First-principles data

Within r²SCAN + transition-state theory with r²SCAN vibrations, cubic osmium monosilicide in #221 (0.2 at% Os above stoichiometry) (remark: this method missed its lab check on diffusion in compounds; a lower path may exist; uses lower magnetic states in which it wasn't relaxed) is found to have an Arrhenius activation energy of the Os net-transport diffusion coefficient (not the tracer one) at 300 °C of 4.62 eV, a lg D of Os at 100 °C, mass-transport diffusivity rather than tracer diffusivity, D in cm² s⁻¹ of -62.8, a lg D of Os at 300 °C, mass-transport diffusivity rather than tracer diffusivity, D in cm² s⁻¹ of -42.0, a lg D of Os at 400 °C, mass-transport diffusivity rather than tracer diffusivity, D in cm² s⁻¹ of -36.0, a diffusion prefactor D_0 for net transport of osmium, not tracer of 0.04 cm²/s and an activation volume ΔV* of the net-transport diffusion coefficient of Os (not the tracer coefficient) of 1.01 atomic volumes.